First-principles data

When an Al atom (in C2H6Al; bonded to 2 C, and to 2 O of the surface) of reacted AlMe3 (split into C2H6Al (on O) and CH3 (on Si)) on amorphous SiO2 with 4.1 OH groups/nm² (coverage 0.69 × 10¹⁴ cm⁻²) is calculated with r2SCAN ΔSCF on r2SCAN+rVV10 geometries (remark: its lab check passed, but had no case like this; one small patch, and a learned potential made the glass; the surface is metastable, as it has a lower form; its calibration, in a metal, may not carry over; other products may be lower), the core-level Al 2p3/2 binding energy (from the vacuum level of the adsorbate-free surface, calibrated to one measured line) is 79.10 eV.

We ran LAK on r2SCAN geometries on an In atom (bonded to 6 O; 3.57 Å from the defect) at interstitial H (charge +1; as a hydroxyl; nearest metals Zn at 2.4 Å, Ga at 2.5 Å, In at 2.8 Å, In at 2.9 Å and Zn at 2.9 Å) in amorphous InGaZnO4 (remark: such values missed their lab check, which had only other elements; a learned potential made the glass; includes a lasting rearrangement of the glass) and found that its quadrupole coupling C_Q of ¹¹⁵In is 112 MHz.